First-principles data

AlSb, neutral aluminum-on-antimony antisite (Al_Sb) in a sheet, 36-atom simulation cell by r²SCAN (remark: doubtful) -> work function φ 4.13 eV
YNi, (001) film, about 11 Å thick, with Si for the outermost Ni by r²SCAN -> work function φ 3.23 eV
Ti₂GaAl(110) (#47), thickness t = 9.3 Å by GGA-PBE -> work function φ 4.28 eV
h-WO₃(11-20) (#191), thickness t = 12.3 Å by BLYP -> work function φ 5.87 eV; vs experiment: WO3 (P21/c): work function = 6.8 eV (photoemission spectroscopy)
MnFeCoNi(110) (#25), thickness t = 4.0 Å by DFT-LDA -> work function φ 4.29 eV
α-NiS(11-20), thickness t = 8.5 Å by DFT-LDA -> work function φ 5.06 eV
TiGaSb(100) (#43), thickness t = 7.9 Å by rev-vdW-DF2 -> work function φ 4.35 eV
FeB-type HfSi(100) (#62), thickness t = 6.9 Å by rVV10 -> work function φ 3.30 eV
TiGeSi(001) (#15), thickness t = 4.4 Å by GGA-PBE -> work function φ 3.83 eV
TiPtSe₃Te, substitutional arsenic impurity at the tellurium site (As_Te) in a sheet, 25% As doping by GGA-PBEsol (remark: doubtful) -> work function φ 4.74 eV
FeCo₂Si(110) (#225), thickness t = 7.8 Å by GGA-PBEsol -> work function φ 4.95 eV
InAl₃, (0001)-oriented film, film thickness ~8 Å by RPBE -> work function φ 3.90 eV
NbWMo(010) (#42), thickness t = 4.6 Å by GGA-PBE -> work function φ 4.47 eV
Mo, (001)-oriented film, film thickness ~11 Å by DFT-LDA -> work function φ 4.25 eV
BaCu₂As₂(100) (#139), thickness t = 10.5 Å by GGA-PBEsol -> work function φ 3.92 eV
Ni₃Pd(100) (#59), thickness t = 6.3 Å by GGA-PBE -> work function φ 5.08 eV